DFT results

According to r²SCAN, a random substitutional alloy of Cu2Zn0.917Mg0.083SiSe4 (Pmn21, #31) has a formation energy of -0.5 eV/atom.
According to r²SCAN, the (0001) surface plane of BiMgO3 (R3, #146) (top layer Bi, then 3 O) has a mean surface energy of 0.54 J/m² and a mean tensile surface stress averaged over directions of 3.0 N/m.
At the r2SCAN+rVV10 level, the (1-10) surface plane of C11H10Cl2CuIN2S2 (P-1, #2) (top layer H, then HI, from the bulk band edges) shows an ionization energy of 4.3 eV.
At the HSE level, the S_i defect in orthorhombic perovskite CaHfS3 (remark: further charges may be stable) shows a transition level above valence band (+4/+2) of 0.07 eV, a transition level below conduction band (+4/+2) of 2.27 eV, a transition level above valence band (+2/0) of 0.45 eV, a transition level below conduction band (+2/0) of 1.89 eV, a transition level above valence band (0/-2) of 2.08 eV and a transition level below conduction band (0/-2) of 0.26 eV.
According to r2SCAN+rVV10 on a learned potential's paths, V_Te migration in Ti3Te4 (C2/m, #12) (path: the easiest that leads in all three directions) has a migration barrier in all three directions of 2.10 eV.
At the r2SCAN with HSE06 band edges level, the V_F defect in BaSiF6 (R-3m, #166) shows a transition level above valence band (+1/0) of 6.66 eV, a transition level below conduction band (+1/0) of 3.50 eV, a transition level above valence band (0/-1) of 7.47 eV and a transition level below conduction band (0/-1) of 2.69 eV.
According to r²SCAN, the (01-12) surface of Ga3AlO6 (R-3) (ending in 2 O over GaAl, 2 O and 2 Ga, from the bulk band edges) has an ionization energy of 8.4 eV.
According to r2SCAN+rVV10 with HSE06 band edges, the Al_Be defect in Cu2BeSiTe4 (I-42m, #121) (in the growth regime where the defect forms most readily) (remark: further charges may be stable) has a formation energy with Fermi level at valence band top (charge +1) of 0.19 eV.
At the r²SCAN level, the (10-11) surface plane of SrPt2Al (R-3m, #166) (top layer Sr, then Pt) shows a work function of 2.7 eV.
According to r2SCAN+rVV10, a random alloy of Bi4Te0.75Se2.25 (R-3m) has a formation energy of -0.3 eV/atom.
According to r2SCAN+rVV10 with HSE06 band edges, the V_Cd defect in Cd4TeSe2S (I-42m, #121) (in the growth regime where the defect forms most readily) has a formation energy with Fermi level in mid gap of 1.94 eV.
At the r2SCAN+rVV10 with HSE06 band edges level, Mg on Sc's site in ScOCl (Pmmn) (remark: further charges may be stable) shows an emission width at 300 K (electron capture at charge 0) of 0.58 eV.
At the r2SCAN+rVV10 level, a self-trapped hole in HgCd2Te3 (Cmc21) (remark: no self-trapped carrier was found) shows a trapping energy of 0.00 eV.
At the HSE level, the (010) surface plane of CdZn2S3 (Cc, #9) (top layer CdZnS, then S, from the bulk band edges) shows an ionization energy of 6.7 eV.
According to r2SCAN+rVV10, orthorhombic CuTe has a states at Fermi level with spin-orbit coupling of 0.35 per eV per atom.
According to DD-RSH-CAM, the V_O defect in zircon-type ZrSiO4 (remark: further charges may be stable) has a transition level above valence band (+2/0) of 4.48 eV, a transition level below conduction band (+2/0) of 3.54 eV, a transition level above valence band (0/-1) of 6.88 eV, a transition level below conduction band (0/-1) of 1.14 eV, a transition level above valence band (-1/-2) of 7.14 eV and a transition level below conduction band (-1/-2) of 0.88 eV.
According to r²SCAN, the (110) surface plane of antifluorite Li2Se (Fm-3m, #225) (top layer a half layer of Li2Se, then Li2Se) has an outer atoms move out from slab middle (Li) of -0.12 Å and an outer atoms move out from slab middle (Se) of -0.03 Å.
At the r²SCAN level, a random substitutional alloy of In0.867Y0.133N (P63mc, #186) shows a formation energy of -0.3 eV/atom.
At the HSE level, the (110) surface plane of Cu2AlBSe4 (I-4, #82) (top layer CuBSe2, then Se, from the bulk band edges) shows an ionization energy of 5.8 eV.
At the r2SCAN on a learned potential's paths level, Si_i migration in MgSi2 (R-3m, #166) (path: the easiest) shows a migration barrier of 0.21 eV.
According to DD-RSH-CAM, the V_Sb defect in Ca2AuSb (Fm-3m, #225) has a transition level above valence band (+1/0) of 0.18 eV and a transition level below conduction band (+1/0) of 0.00 eV.
According to r2SCAN with HSE06 band edges, the Ga_Si defect in beta-SiC (in the growth regime where the defect forms most readily) (remark: further charges may be stable) has a formation energy with Fermi level at valence band top (charge -1) of 2.87 eV.
At the r²SCAN level, C on O's site in β-Ga2O3 (C2/m) shows a transition level above valence band (+4/0) of 1.34 eV, a transition level above valence band (0/-1) of 2.60 eV and a transition level above valence band (-1/-2) of 3.24 eV.
According to HSE, a random substitutional alloy of AgIn0.75Ga0.25Te2 (I-42d, #122) has a computed band gap of 1.0 eV.